Calculated properties

hybrid DFT (HSE06) gives Ti4AlGe2AsO16 in Cmmm a calculated energy band gap of 2.91 eV.
r2SCAN+rVV10 predicts that CsRh6Te2 in P4/mmm has a shear modulus of 47 GPa and a modulus of elasticity in tension of 117 GPa.